Calculated properties

Crystal  Symmetry  System  lab value  Functional  Remark  Work function [eV]
(101̄0) Al₂OTi₆ surface  P3̄m1  9.9 Å film  -  r²SCAN  -  4.10
(100) Au₂MgSc₂ surface  P4/mbm  7.6 Å film  -  MS-B86bl  -  3.58
(110) AlAu₅Mg₄ surface  P4/mmm  9.2 Å film  -  r²SCAN  -  4.25
(110) Ba₂MgSr₈ surface  C2/m  12.1 Å film  -  r2SCAN+SOC  -  2.42
BaMgAu2  -  (11-20) film, about 14 Å thick (on the ordered crystal's own axes)  -  GGA-PBEsol  -  3.23
NiCu2Al  R3m  (11-20) surface, 6.5 Å film  -  HISS  -  4.39
Y3AuAl3Si2  P-62m  (10-10) surface, 12.0 Å film  -  HSE06  -  2.84
TbPtP  P-6m2  (11-20) surface, 10.2 Å film  -  GGA-PBEsol  -  3.98
(100) Ba₂CuO₆U surface  I4/m  11.4 Å film  -  HISS  doubtful  4.74
Ca2ZnN2  I4/mmm  (100) surface, 7.1 Å film  -  TPSS  -  2.45
(010) CNbV₂ surface  Cmcm  13.2 Å film  -  vdW-DF3-opt1  -  4.13
(010) IrRhW surface  P2₁/m  8.7 Å film  -  HSE06  -  5.14
platinum  -  (111) slab, about 9 Å thick, with Co for the outermost Pt  -  LDA  -  5.13
Au₂Bi₂InSb  -  (112̄0) slab, about 9 Å thick (on the ordered crystal's own axes)  -  GGA-PBEsol  -  4.30
(010) IrSiY surface  Pnma  4.2 Å film  -  r2SCAN+SOC  -  2.76
(112̄0) CuMgS₂ surface  P3m1  5.7 Å film  -  r²SCAN  -  5.61
(010) dinickel silicide surface  Pmmn  7.5 Å film  Ni2Si (Pnma): work function = 4.94 eV  r2SCAN+rVV10  -  5.08
(010) AgAu₄Pt surface  Cmc2₁  7.4 Å film  -  GGA-PBEsol  doubtful: the cells may differ in a second way, such as a distortion that only some of them made, so their differences needn't come from the stated change  5.22
(111) SrTl₃ surface  Pm3̄m  16.9 Å film  -  optB88-vdW  doubtful: the cells may differ in a second way, such as a distortion that only some of them made, so their differences needn't come from the stated change  3.44
Co2PtNiCu4  P3m1  (11-20) surface, 5.1 Å film  -  r2SCAN+rVV10  -  4.64
(001) NiPd₄ surface  I4/mmm  9.3 Å film  -  GGA-PBEsol  -  5.20
HfZr2Ag  P4/mmm  (110) surface, 6.7 Å film  -  HSE12s  -  3.84
(100) Al₂LaSc₂ surface  P4/mbm  17.0 Å film  -  HISS+SOC  -  4.02
(112̄0) PtTeY₂ surface  R3m  12.4 Å film  -  MVS  -  3.26